First-principles data

Within binary-encounter-Bethe (BEB) theory on Hartree-Fock orbitals with an ωB97M-V threshold, gaseous Co(NH2)2 (name: diamidocobalt) (remark: not checked against measurements; its ionization threshold is unsure; Hartree-Fock's electronic state may differ from DFT's) is found to have a peak electron-impact TICS of 8.42 Å² and an E(σ<sub>max</sub>) for electron-impact ionization of 84 eV.

gaseous GeH(NH2) (name: amidohydridogermanium) was studied in binary-encounter-Bethe (BEB) theory on Hartree-Fock orbitals with an ωB97M-V threshold (remark: not checked against measurements), where its peak electron-impact TICS equals 6.77 Å² and its E(σ<sub>max</sub>) for electron-impact ionization equals 62 eV.

gaseous RuCl(NH2) (name: amidochlororuthenium) was studied in binary-encounter-Bethe (BEB) theory on Hartree-Fock orbitals with an ωB97M-V threshold (remark: not checked against measurements; its ionization threshold is unsure; Hartree-Fock's electronic state may differ from DFT's), where its peak electron-impact TICS equals 10.8 Å² and its E(σ<sub>max</sub>) for electron-impact ionization equals 74 eV.

gaseous InH(NEt2) (name: (diethylamido)hydridoindium) was studied in binary-encounter-Bethe (BEB) theory on Hartree-Fock orbitals with an ωB97M-V threshold (remark: not checked against measurements), where its peak electron-impact TICS equals 17.6 Å² and its E(σ<sub>max</sub>) for electron-impact ionization equals 74 eV.

gaseous SnMe2F (name: fluorodimethyltin) was studied in binary-encounter-Bethe (BEB) theory on Hartree-Fock orbitals with an ωB97M-V threshold (remark: not checked against measurements), where its peak electron-impact TICS equals 10.2 Å² and its E(σ<sub>max</sub>) for electron-impact ionization equals 76 eV.

Within binary-encounter-Bethe (BEB) theory on Hartree-Fock orbitals with an ωB97M-V threshold, gaseous Ni(CO)2(PMe3) (name: dicarbonyl(trimethylphosphine)nickel) (remark: not checked against measurements; its ionization threshold is unsure; Hartree-Fock's electronic state may differ from DFT's) is found to have a peak electron-impact TICS of 19.5 Å² and an E(σ<sub>max</sub>) for electron-impact ionization of 90 eV.

gaseous CoH2F (name: fluorodihydridocobalt) was studied in binary-encounter-Bethe (BEB) theory on Hartree-Fock orbitals with an ωB97M-V threshold (remark: not checked against measurements; its ionization threshold is unsure; Hartree-Fock's electronic state may differ from DFT's; a ground state's spin is unsure; a species has a lower, rearranged form), where its peak electron-impact TICS equals 5.08 Å² and its E(σ<sub>max</sub>) for electron-impact ionization equals 106 eV.

gaseous Si(CF3)Cl (name: chloro(trifluoromethyl)silicon) was studied in binary-encounter-Bethe (BEB) theory on Hartree-Fock orbitals with an ωB97M-V threshold (remark: not checked against measurements), where its peak electron-impact TICS equals 9.81 Å² and its E(σ<sub>max</sub>) for electron-impact ionization equals 90 eV.

Within binary-encounter-Bethe (BEB) theory on Hartree-Fock orbitals with an ωB97M-V threshold, gaseous WOS2 (name: oxodisulfidotungsten) (remark: not checked against measurements; Hartree-Fock's electronic state may differ from DFT's) is found to have a peak electron-impact TICS of 12.7 Å² and an E(σ<sub>max</sub>) for electron-impact ionization of 68 eV.

Within binary-encounter-Bethe (BEB) theory on Hartree-Fock orbitals with an ωB97M-V threshold, gaseous CoHF (name: fluorohydridocobalt) (remark: not checked against measurements; Hartree-Fock's electronic state may differ from DFT's) is found to have a peak electron-impact TICS of 4.39 Å² and an E(σ<sub>max</sub>) for electron-impact ionization of 103 eV.

Within binary-encounter-Bethe (BEB) theory on Hartree-Fock orbitals with an ωB97M-V threshold, gaseous WO2H(OiPr) (name: hydrido(isopropoxo)dioxotungsten) (remark: not checked against measurements; Hartree-Fock's electronic state may differ from DFT's) is found to have a peak electron-impact TICS of 15.2 Å² and an E(σ<sub>max</sub>) for electron-impact ionization of 88 eV.

Within binary-encounter-Bethe (BEB) theory on Hartree-Fock orbitals with an ωB97M-V threshold, gaseous MoPhF5 (name: pentafluoro(phenyl)molybdenum) (remark: not checked against measurements; Hartree-Fock's electronic state may differ from DFT's) is found to have a peak electron-impact TICS of 18.7 Å² and an E(σ<sub>max</sub>) for electron-impact ionization of 98 eV.

Within binary-encounter-Bethe (BEB) theory on Hartree-Fock orbitals with an ωB97M-V threshold, gaseous AlMe2I (name: iododimethylaluminium) (remark: not checked against measurements) is found to have a peak electron-impact TICS of 14.2 Å² and an E(σ<sub>max</sub>) for electron-impact ionization of 61 eV.

Within binary-encounter-Bethe (BEB) theory on Hartree-Fock orbitals with an ωB97M-V threshold, gaseous SiCl(OSiH3) (name: chloro(siloxo)silicon) (remark: not checked against measurements) is found to have a peak electron-impact TICS of 11.2 Å² and an E(σ<sub>max</sub>) for electron-impact ionization of 70 eV.

Within binary-encounter-Bethe (BEB) theory on Hartree-Fock orbitals with an ωB97M-V threshold, gaseous CHI2 (name: diiodomethyl radical) (remark: not checked against measurements) is found to have a peak electron-impact TICS of 12.6 Å² and an E(σ<sub>max</sub>) for electron-impact ionization of 57 eV.

Within binary-encounter-Bethe (BEB) theory on Hartree-Fock orbitals with an ωB97M-V threshold, gaseous GeCl3(NC4H8) (name: trichloro(pyrrolidino)germane) (remark: not checked against measurements) is found to have a peak electron-impact TICS of 22.9 Å² and an E(σ<sub>max</sub>) for electron-impact ionization of 74 eV.

Within binary-encounter-Bethe (BEB) theory on Hartree-Fock orbitals with an ωB97M-V threshold, gaseous Rh(MeCp)(CO) (name: carbonyl(methylcyclopentadienyl)rhodium) (remark: not checked against measurements; Hartree-Fock's electronic state may differ from DFT's; a ground state's spin is unsure) is found to have a peak electron-impact TICS of 21.5 Å² and an E(σ<sub>max</sub>) for electron-impact ionization of 78 eV.

Within binary-encounter-Bethe (BEB) theory on Hartree-Fock orbitals with an ωB97M-V threshold, gaseous SiCl(OMe)3 (name: chlorotrimethoxysilane) (remark: not checked against measurements) is found to have a peak electron-impact TICS of 17.8 Å² and an E(σ<sub>max</sub>) for electron-impact ionization of 84 eV.

gaseous BMeCl2 (name: dichloro(methyl)borane) was studied in binary-encounter-Bethe (BEB) theory on Hartree-Fock orbitals with an ωB97M-V threshold (remark: not checked against measurements), where its peak electron-impact TICS equals 10.5 Å² and its E(σ<sub>max</sub>) for electron-impact ionization equals 73 eV.

Within binary-encounter-Bethe (BEB) theory on Hartree-Fock orbitals with an ωB97M-V threshold, gaseous MgCl(OMe) (name: chloro(methoxo)magnesium) (remark: not checked against measurements) is found to have a peak electron-impact TICS of 10.5 Å² and an E(σ<sub>max</sub>) for electron-impact ionization of 71 eV.

gaseous W(vinyl)F5 (name: pentafluoro(vinyl)tungsten) was studied in binary-encounter-Bethe (BEB) theory on Hartree-Fock orbitals with an ωB97M-V threshold (remark: not checked against measurements; Hartree-Fock's electronic state may differ from DFT's), where its peak electron-impact TICS equals 11.9 Å² and its E(σ<sub>max</sub>) for electron-impact ionization equals 108 eV.

Within binary-encounter-Bethe (BEB) theory on Hartree-Fock orbitals with an ωB97M-V threshold, gaseous SnF4(AsH3) (name: (arsine)tetrafluorotin) (remark: not checked against measurements) is found to have a peak electron-impact TICS of 10.4 Å² and an E(σ<sub>max</sub>) for electron-impact ionization of 97 eV.

gaseous RhF2 (name: rhodium difluoride) was studied in binary-encounter-Bethe (BEB) theory on Hartree-Fock orbitals with an ωB97M-V threshold (remark: not checked against measurements; Hartree-Fock's electronic state may differ from DFT's), where its peak electron-impact TICS equals 6.24 Å² and its E(σ<sub>max</sub>) for electron-impact ionization equals 110 eV.

Within binary-encounter-Bethe (BEB) theory on Hartree-Fock orbitals with an ωB97M-V threshold, gaseous WO2(NMe2) (name: (dimethylamido)dioxotungsten) (remark: not checked against measurements; Hartree-Fock's electronic state may differ from DFT's) is found to have a peak electron-impact TICS of 13.5 Å² and an E(σ<sub>max</sub>) for electron-impact ionization of 86 eV.